First-principles data

| crystal | space group | case | method | remark | result |
|---|---|---|---|---|---|
| gold(III) phosphate (AuPO4) | #82 | - | HSE06 | - | elastic constant C44 31.43 GPa; Poisson's ratio (Hill average) 0.192; longitudinal speed of sound in a polycrystal 4.484 km/s; transverse speed of sound in a polycrystal 2.770 km/s; elastic Debye temperature 390.1 K |
| Fe4Pd4Rh | #139 | (100) face, 7.9 Å film | r²SCAN | - | work function 4.4 eV |
| Nb3PdTi4 | #47 | neutral Pd-on-Nb antisite (site 1 of 2), 32-atom cell, from the pure elements | PET-MAD-S 1.6 (machine-learned potential) | - | formation energy -1.3 eV |
| AgGaS4Zn2 | - | (100)-oriented film, about 11 Å thick ({110} on the underlying tetragonal axes), with Se for the outermost S | HSE06 | - | electron affinity 4.2 eV |
| AgAlGeO4 | #82 | - | DD-r²SCANH | - | calculated widest gap near the Fermi level 5.220 eV; calculated gap between filled and empty levels 5.220 eV |
| CMgTi2 | #166 | (11-20) face, 4.6 Å film | r²SCAN+D3(BJ) | - | density of states within about 0.2 eV of the Fermi level 1.053 states/eV per atom |
| HgP2 | Pna21 | (100) surface, 9.8 Å film | HISS | - | calculated smallest direct gap 2.406 eV |
| Ga2Ru | #70 | (001) face, 10.8 Å film | HSE06 | doubtful: it includes the strain energy of another functional's geometry | surface energy 1.9 J/m² |
| Heusler GaNbNi2 | - | (110) face, 4.2 Å film | LDA | doubtful: it includes the strain energy of another functional's geometry | surface energy 2.2 J/m² |
| GeS2 | P42/nmc | Li substituting for Ge, 1 in 8 | r²SCAN+D3(BJ) | - | lattice constant a 3.432 Å; lattice constant c 11.11 Å; mean distance from the doped site to its 4 nearest neighbours 2.285 Å; change in volume per atom -1.202 % |
| CdI2-type hafnium disulfide | - | Au atom occupying a Hf lattice site, 1 in 9 | optB88-vdW | - | net spin moment of the cell 1 μB; largest spin moment on one atom 0.260 μB |
| CuHfInS3 | #11 | - | r²SCAN | - | volume 22 Å³ per atom |
| CoSiSr | #129 | neutral N interstitial defect, 24-atom cell | LDA | - | density of states within about 0.4 eV of the Fermi level 0.605 states/eV per atom |
| BrCl2Lu | #12 | - | LDA | - | calculated band gap 3.9 eV |
| GaI4Na3 | #139 | (100) face, 16.0 Å film | HSE06 | - | mean distance to the nearest neighbour 3.196 Å; distance between the film's outermost nuclei 13.30 Å; shortest distance between two atoms 3.151 Å |
| TaB2 | I41/amd | (100) surface, 4.8 Å film | r²SCAN+rVV10 | - | surface energy 3.1 J/m² |